First-principles data

r2SCAN run on Ba6Ni5O15 (R32), at 6 GPa finished: largest spin moment on one atom = 1.609 μB